## bare a-InGaZnO4 surface, surface O atom (bonded to Ga, and to C of the adsorbate; 0.3 Å above the adsorbate-free surface's top heavy atom) beside intact adsorbed C2H4, θ = 0.86 nm⁻²
PBEsol ΔSCF on r²SCAN+rVV10 geometries results
remark: its lab check passed, but had no case like this; one small patch, and a learned potential made the glass; a bond of the surface opens
O 1s BE (vs. E_vac of the adsorbate-free surface, one-point calibration to experiment): 536.63 eV
ΔBE(O 1s) vs. the substrate peak: 0.55 eV

## amorphous In-Ga-Zn oxide (In:Ga:Zn = 1:3:2), O atom (neighbours Ga at 1.81 Å (which has 4 O), Zn at 1.98 Å (4 O), Ga at 2.04 Å (5 O); 2.53 Å from the defect) at interstitial H (charge -1; as H on metal; nearest metals Zn at 1.7 Å, Zn at 1.7 Å, Zn at 2.4 Å, Zn at 3.1 Å and In at 3.1 Å)
r²SCAN ΔSCF results
remark: not checked against measurements; a learned potential made the glass; usually not the lowest form at this charge; without the cell's charged background, about 0.2 eV higher per unit of positive charge
EB(O 1s) − ⟨EB(O 1s, defect-free film)⟩: -0.04 eV

## clean Si0.5Ge0.5(001)-2×1, band of the scissor of AsH2 bonded to Si (one mode per cell) at the reacting site after the step AsH3(g) → AsH2* + H* (at the two atoms of one dimer (bare Si and bare Si)), 2.5 nm² cell
GGA-PBEsol results
remark: the product may have lower forms
harmonic vibrational wavenumber ν̃: 926 cm^-1

## Gd-doped tetragonal (P42/nmc) Hf0.5Zr0.5O2 with Gd on 18.8% of cation sites and compensating vacancies on 4.69% of O sites, fully relaxed, single Hf13Zr13Gd6O61 SQS
r²SCAN+rVV10 results
remark: not checked against measurements; the tetragonal cell is distorted, and is tetragonal only on average; nearer to cubic than to tetragonal
bulk modulus (Voigt–Reuss–Hill average): 207 GPa
isotropic aggregate shear modulus, (GV + GR)/2: 86 GPa

## bare W(110), tetrakis(dimethylamido)hafnium adsorbed on a full inhibitor layer of butanethiol (bound by BuSH → C4H9* + S* + ½ H2; 2.7 per nm²), 1.48 nm² cell
transition-state theory on rev-vdW-DF2//r²SCAN+rVV10 results
remark: not checked against measurements; with estimated vibrations
molecular desorption activation energy from the local Arrhenius slope at 250 °C: 0.66 eV
log10[k_des,mol (s⁻¹)] at 150 °C: 11.2
log10[k_des,mol (s⁻¹)] at 250 °C: 12.7

## amorphous organosilica (SiCOH) with a quarter of its siloxane linkages replaced by Si-CH2-Si (represented by Si32C16O48H32), one CO2 molecule, single-cell bottleneck, ring: 8 Si + 8 O, centre to nearest atom of unperturbed glass: 2.13 Å, shortest contact: O–H 2.10 Å
r²SCAN on r²SCAN+rVV10 geometries results
remark: not checked against measurements; the glass is a bond-switching model
permeation activation energy EP (maximum along the most favorable pathway through the glass, measured from the free gas): 0.38 eV
migration energy Em (deepest site to the peak of the lowest-barrier path across the glass): 0.55 eV

## bare MgO(100), surface Mg atom (bonded to 5 O, and to Br of the adsorbate; 0.1 Å above the adsorbate-free surface's top heavy atom) beside reacted HBr (split into Br (on Mg) and H (on O)), coverage 0.71 per nm²
HSE06 ΔSCF on r²SCAN+rVV10 geometries results
remark: its lab check passed, but had no case like this; other products may be lower
ΔBE(Mg 2p3/2) vs. the substrate peak: 0.74 eV

## Sc,Nb-codoped polar orthorhombic HfO2 (Pca2₁) with 12.5% Sc and 12.5% Nb on the cation sites, unstressed, a single quasi-random Hf24Sc4Nb4O64 supercell, uniform P reversal in which polar and spacer layers trade places
r²SCAN+rVV10 results
remark: not checked against measurements
polarization switching barrier: 74.0 meV per formula unit
E_reversed − E_initial (dopants fixed in place): 2.7 meV per formula unit
Psp (half the switching charge along c): 55.0 μC/cm²

## amorphous oxide of In and Ga in the atomic ratio 1:1, Ga atom (bonded to 4 O; 3.79 Å from the defect) at an O vacancy (charge +2; the missing O was bonded to 3 In and 1 Ga; nearest metals In at 2.2 Å, Ga at 2.3 Å, In at 2.5 Å, In at 2.6 Å and Ga at 3.8 Å)
r2SCAN meta-GGA results
remark: such values missed their lab check; a learned potential made the glass
C_Q(⁷¹Ga): -24.0 MHz
electric-field-gradient (EFG) asymmetry η: 0.14

## the reaction Hf(NH3)Cl4* → Hf(HCl)(NH2)Cl3* on Hf/N-terminated HfN(100)
harmonic transition-state theory on RPBE//rev-vdW-DF2 results
remark: the program warned about an electronic state
log10(kf/s⁻¹) at 200 °C: -3.6
log10(kf/s⁻¹) at 300 °C: -0.8
log10(kf/s⁻¹) at 400 °C: 1.2
log₁₀ of the backward rate constant kb (s⁻¹) at 300 °C: 11.2

## 4H-SiC (P63mc), Mn on Si's site, 4H polytype, charge -1, spin 2, on the quasi-cubic site of Si, about Cs symmetry, nucleus: Si with 4 C at 1.87 to 1.90 Å, 3.05 Å from the atom with the most spin
PBEsol on HSE06 geometries results
Voronoi spin population of the atom: 0.009 electrons

## Ge (#227), arsenic replacing germanium at the intrinsic stacking fault on the (111) plane, q = 0, including its carrier, as in heavily doped material
r²SCAN (VASP) results
defect relaxation volume away from the fault, in the bulk-like region: 8.3 Å3

## NH2/NH-terminated amorphous Si3N4 (4.3 NH2/nm², 4.3 NH/nm²), WCl5 adsorbed on a full inhibitor layer of acetic acid (bound by AcOH + NH2* → C2H3O2* + NH3; 4.3 per nm²), surface cell area 1.16 nm²
r²SCAN+rVV10 results
remark: one patch of a glass that a learned potential made; the slab has a lower form
smallest separation between an W atom of the molecule and an O atom of an inhibitor: 2.14 angstrom
vertical distance of the precursor's W above the undisturbed layer's highest heavy atom: 2.3 angstrom
net Bader charge on the adsorbed molecule: -0.08 e

## a free-standing (001) film of 6 cation layers cut from monoclinic (P21/c) Hf0.5Zr0.5O2, Hf and Zr in alternate planes, with 4 H2O taken up on each face per 27 Å² cell
r²SCAN+rVV10 results
remark: not checked against measurements; some molecules are loosely bound and turn easily; sensitive to the arrangement of H
average M–O_2c bond length at the higher-vacuum-level surface: 2.03 angstrom
average Bader charge of O bonded to 2 cations at the surface with the higher vacuum level: -1.28 e
average M–O_3c bond length at the higher-vacuum-level surface: 2.10 angstrom
average Bader charge of O bonded to 3 cations at the surface with the higher vacuum level: -1.31 e
avg. bond length of OH bound to 2 cations (higher-E_vac face): 2.18 angstrom
average Bader charge q(OH) at sites with 2 nearest-neighbour cations on the face of higher vacuum level: -0.69 e

## Ru(0001) fully covered with fcc-site H, C atom (in C3H7O; bonded to H, O and 2 C) of reacted acetone (turned into C3H7O (with H from the slab, on Ru)), θ = 0.99 nm⁻²
RPBE ΔSCF on r²SCAN+rVV10 geometries results
remark: not checked against measurements; other products may be lower
core-level C 1s binding-energy shift (relative to C bonded to O and 2 C in gaseous acetone, after adding the adsorbate-free surface's work function): -2.56 eV

## gaseous Sc(SH)2⁻, singlet, anion of: bis(sulfanyl)scandium
ωB97X-D3(BJ) results
scandium–sulfur distance (centre to ligand): 2.410 angstrom
angle S-Sc-S: 162 deg

## h-BN (P63/mmc), interstitial Ni
DD-RSH-CAM results
remark: a lower state may be missing; less sure for a partly filled d or f shell; this method missed its lab check
E(2+/1+) - E_VBM: 2.27 eV
E_CBM - E(2+/1+): 4.46 eV
E(1+/0) - E_VBM: 5.27 eV
E_CBM - E(1+/0): 1.46 eV
E(0/2-) - E_VBM: 6.24 eV
E_CBM - E(0/2-): 0.49 eV

## EI fragmentation Zn(NCO)2 + e⁻ → [NCO]⁺ + Zn(NCO) + 2e⁻ (gas phase)
CCSD(T)//ωB97X-D3(BJ) results
remark: not checked against measurements
0 K thermochemical limit for the reaction: 16.27 eV

## Ca-doped antipolar orthorhombic Pbca ZrO2 with 3.12% Ca on the cation sites and 1.56% charge-compensating O vacancies on the O sites, coherent with the (111) plane of the polar phase at -2% biaxial strain, in its own most stable orientation, one SQS supercell (Zr31CaO63)
DFT-LDA results
remark: not checked against measurements
energy above the polar Pca2_1 film: -17.6 meV per formula unit

## low-density SiO2 glass, one CH4 molecule, at the bottleneck of one simulation cell, within a ring of 8 Si and 8 O, centered 2.62 Å from the nearest atom of the unperturbed glass, shortest contact H···O 2.31 Å
rev-vdW-DF2 on r²SCAN+rVV10 geometries results
remark: not checked against measurements; the glass is a bond-switching model
permeation activation energy EP (maximum along the most favorable pathway through the glass, measured from the free gas): 0.19 eV
migration energy Em (deepest site to the peak of the lowest-barrier path across the glass): 0.52 eV

## the gas-phase dissociation SiF2ClBr → SiF2Br + Cl
ωB97M-V//ωB97X-D3(BJ) results
remark: not checked against measurements
D_0: 4.92 eV

## a single Co adatom at a B step (with a triangular microfacet) of Co(0001)
transition-state theory on RPBE results
remark: the same calculation in r2SCAN+rVV10 missed its lab check on barriers; only a scale, as the barrier is under 3 kT
single-path rate of terrace migration by hopping at 250 °C: 2.4e+11 s⁻¹
single-path rate of terrace migration by hopping at 400 °C: 4.1e+11 s⁻¹

## the reaction Ir(CH2CHCHCH2)(Cp)* + O* → Ir(Cp)* + CH2CHCH(CH2)O* on Ir(111)
RPBE//rev-vdW-DF2 results
remark: the path may rise further; only an estimate, as no saddle converged
activation energy relative to the separately adsorbed reactants: 0.96 eV

## Mg-doped polar orthorhombic Hf0.5Zr0.5O2 (Pca2₁) with Mg on 3.12% of cation sites and charge-compensating vacancies on 1.56% of O sites, 0 GPa, Zr16Hf15MgO63 quasirandom supercell, single configuration, single domain, 1-axis on the long axis, 3-axis on the polarization vector as defined from cubic fluorite
GGA-PBEsol results
remark: not checked against measurements
e33: -1.27 C m⁻²
e31: -1.36 C m⁻²
e32: -1.52 C m⁻²
e15: -0.22 C m⁻²
e24: 0.71 C m⁻²